Computed values

crystal; case; theory; remark; net growth per cycle of ruthenium at a deposition temperature of 100 °C [atoms/nm²]
Ru growth on Ru(0001) by thermal ALD with an EBBDRu/O2/H2 pulse sequence; doses: 10 Pa for 2 s then 100 Pa for 10 s then 100 Pa for 10 s, with 5 s purges, PhEt: ethylbenzene; a mean-field microkinetic model on optB88-vdW//rev-vdW-DF2 (worse than guessing on published processes); "this model missed its lab check; the precursor already loosens a ligand as it lands; the model has no sink for the precursor's carbon, so any that stays limits growth; no growth of Ru, with solid RuO2 favoured; that may be false, as this functional puts deposition too far uphill"; 0.00